DFT results

crystal & case & functional & remark & result \\
\hline
a-In–Ga–Zn–O with cation ratio In:Ga:Zn = 4:1:1 & O atom (bonded to 3 In and 1 Ga; 3.39 Å from the defect) at interstitial H (charge +1; as a hydroxyl; nearest metals Ga at 2.3 Å, Ga at 2.6 Å, In at 2.7 Å, Zn at 3.2 Å and In at 3.2 Å) & DFT-r2SCAN & such values missed their lab check; a learned potential made the glass & ¹⁷O quadrupolar coupling constant C_Q -2.12 MHz; quadrupolar asymmetry 0.45 \\
amorphous In-Zn oxide (In:Zn = 1:1) & O atom (bonded to 2 In and 2 Zn; 3.17 Å from the defect) at interstitial H (charge +1; as a hydroxyl; nearest metals In at 2.6 Å, In at 2.6 Å, In at 2.8 Å, Zn at 2.9 Å and Zn at 3.1 Å) & DFT-r2SCAN & such values missed their lab check; a learned potential made the glass & ¹⁷O quadrupolar coupling constant C_Q -2.75 MHz; quadrupolar asymmetry 0.85 \\
amorphous InZnO_x (In/Zn = 2/1) & O atom (bonded to 3 In and 1 Zn; 2.87 Å from the defect) (the higher in coupling of 2 such) at interstitial H (charge -1; as H on metal; nearest metals In at 1.8 Å, In at 2.0 Å, Zn at 2.9 Å, Zn at 3.1 Å and In at 3.4 Å) & DFT-r2SCAN & such values missed their lab check; a learned potential made the glass; usually not the lowest form at this charge & ¹⁷O quadrupolar coupling constant C_Q 2.51 MHz; quadrupolar asymmetry 0.35 \\
amorphous In-Ga-Zn oxide (In:Ga:Zn = 1:1:2) & O atom (bonded to 1 Ga and 2 Zn; 2.93 Å from the defect) at an O vacancy with one H 3.1 Å away (charge -1; as H on metal; the missing O was bonded to 2 Ga and 1 Zn; the metals nearest to the vacant site are In at 1.8 Å, Zn at 2.1 Å, Ga at 2.7 Å, In at 3.0 Å and Ga at 3.1 Å) & LAK on r²SCAN geometries & such values missed their lab check; a learned potential made the glass; it may ionize in a larger cell; metals trap two of the electrons, and in HSE06 such forms are almost never as stable as charge +1; the sign means little, as η is near 1 & ¹⁷O quadrupolar coupling constant C_Q -3.98 MHz \\